DFT results

yttrium copper germanide (YCu2Ge2) (No. 139), (112) surface plane by r2SCAN → electron work function 4.35 eV
T-gadolinium tantalate by r2SCAN → wavenumber of the lowest optical phonon at the Γ point 75 cm^-1
rhodium hafnium molybdenum oxide (RhHf6Mo11O48) (No. 8) by r2SCAN+rVV10 → heat of formation -2.43 eV per atom
PbLaO2Cl (I4mm) by the RPA on parting layers (on PBEsol's orbitals, with r2SCAN+rVV10's spacing and relaxation) → exfoliation energy per unit area at the RPA level 24.7 meV/Å^2